the aqueous cleavage of the Si-O bond of Si(OH)3-OSiH3 (a cluster model of SiO2) by F⁻, 4 further explicit waters, etchant at 1 mol/L, associative path | PBE0-D3(BJ)/SMD//B3LYP-D4 (remark: this method missed its lab check; the change with temperature is unreliable) | log10(k_Eyring/s⁻¹) per bond at 80 °C with 1 mol/L etchant: 2.7
aqueous oxidation of the Si-Si bond of Si(AsH2)(SiH3)(OH)-SiH3 (a cluster model of silicon with arsenic) by H2O2, with 3 extra water molecules treated explicitly, 1 mol L⁻¹ etchant, oxidation via a multistep mechanism | r²SCAN-D4/SMD//B3LYP-D4 (remark: this method missed its lab check; the change with temperature is unreliable) | log10(k_Eyring/s⁻¹) per bond at 80 °C with 1 mol/L etchant: 1.5